Computed values

Compound; Symmetry; Case; Functional; Remark; Result
Ba5SiO4Br6; C2/c; (001) surface, ending in half a plane of Br over Ba; r²SCAN+rVV10; -; "occupied surface-state energy relative to the VBM 0.10 eV; offset of the empty surface band minimum below the bulk CBM 0.96 eV; half the trace of the surface stress tensor (tensile positive) 0.1 N/m"
Ta2Sm2O7Cl2 (001) surface; No. 12; half a plane of O termination above Cl; r²SCAN; 4f levels left out; "occupied surface-state energy relative to the VBM 0.36 eV; half the trace of the surface stress tensor (tensile positive) 0.3 N/m"
BaNiS2O8 (11-1) surface; No. 12; half a plane of BaO2 termination above SO; r²SCAN+U; -; "occupied surface-state energy relative to the VBM 0.41 eV; offset of the empty surface band minimum below the bulk CBM 0.81 eV; half the trace of the surface stress tensor (tensile positive) 0.2 N/m"
yttrium oxycyanamide (Y2O2(CN2)); No. 164; (01-11) slab, O termination above N; r²SCAN; -; "occupied surface-state energy relative to the VBM 0.25 eV; half the trace of the surface stress tensor (tensile positive) 1.5 N/m"
Hg2GeO4; Fddd; (111) surface, ending in Hg over O; r²SCAN; -; "occupied surface-state energy relative to the VBM 0.46 eV; half the trace of the surface stress tensor (tensile positive) 0.6 N/m"
lutetium pyrosilicate (Lu2Si2O7); No. 96; (001) slab, half a plane of Lu2Si2O2 termination above O, O, O, O, O, Lu2Si2O2, O, O, O, O, O, Lu2Si2O2, O, O, O, O, O and Lu2Si2O2; r²SCAN; -; "occupied surface-state energy relative to the VBM 0.47 eV; offset of the empty surface band minimum below the bulk CBM 0.67 eV; half the trace of the surface stress tensor (tensile positive) -1.8 N/m"
AuGdBaSe3 (011) surface; No. 63; Au termination above Se; r²SCAN+rVV10; -; "occupied surface-state energy relative to the VBM 0.47 eV; half the trace of the surface stress tensor (tensile positive) 0.7 N/m"
CuSbS3; R-3; (01-12) surface, ending in S over Sb; r²SCAN+rVV10; -; "occupied surface-state energy relative to the VBM 0.40 eV; half the trace of the surface stress tensor (tensile positive) 0.2 N/m"
thallium hexachloroplatinate (Tl2PtCl6); No. 225; (110) slab, 2 Cl termination above Tl2PtCl2; r²SCAN+rVV10; -; "occupied surface-state energy relative to the VBM 0.14 eV; half the trace of the surface stress tensor (tensile positive) 0.0 N/m"
Au2MgF8 (011) surface; No. 14; F termination above F, Au, F and F; r²SCAN; -; "occupied surface-state energy relative to the VBM 1.32 eV; half the trace of the surface stress tensor (tensile positive) 0.1 N/m"
K2AuSb; Cmcm; (310) surface, ending in Sb over 2 K; r²SCAN+rVV10; -; "occupied surface-state energy relative to the VBM 0.25 eV; offset of the empty surface band minimum below the bulk CBM 0.33 eV; half the trace of the surface stress tensor (tensile positive) -0.3 N/m"
CoCs2O3 (010) surface; No. 64; Cs termination above O; r²SCAN+U; -; "occupied surface-state energy relative to the VBM 0.14 eV; half the trace of the surface stress tensor (tensile positive) 0.6 N/m"